Computed values

Within MS-PBEl, the (10-10) surface plane of Pb<sub>5</sub>CdS<sub>6</sub> (space group No. 164) (7.1 Å film) is found to have an ionization energy of 5.0 eV.
The (0001) surface plane of NpI<sub>3</sub> (space group No. 176) (6.8 Å film) was studied in optPBE-vdW (remark: not the ground state), where its ionization energy equals 5.2 eV.
Within TASK, the (11-20) surface plane of Ca<sub>4</sub>MgTe<sub>5</sub> (space group No. 166) (4.4 Å film) is found to have an ionization energy of 5.0 eV.
Within HISS, the (11-20) surface of SrFeO6I (space group P312) (5.2 Å film) (remark: not the ground state) is found to have an ionization energy of 7.6 eV.
The (100) surface plane of BaSrMg<sub>2</sub>Bi<sub>4</sub> (space group No. 107) (4.6 Å film) was studied in SOGGA, where its ionization energy equals 4.0 eV.
A (110) film of SrTcO3 (about 10 Å thick (on the ordered crystal's own axes), with Se for the outermost O) was studied in DFT (LDA), where its ionization energy equals 4.6 eV.
Within DFT-PBEsol, the (100) surface plane of CsNaPo (space group No. 129) (5.4 Å film) is found to have an ionization energy of 3.0 eV.
The (100) surface plane of Zr<sub>2</sub>TiGeO<sub>8</sub> (space group No. 44) (9.9 Å film) was studied in DFT-HSE06, where its ionization energy equals 7.9 eV.